Computed values

crystal & space group & functional & surface energy [J/m²] & work function [eV] \\
\hline
Sr$_{2}$Pt$_{2}$Cu & #71 & r²SCAN, for its lowest face & 0.71 & 2.14 \\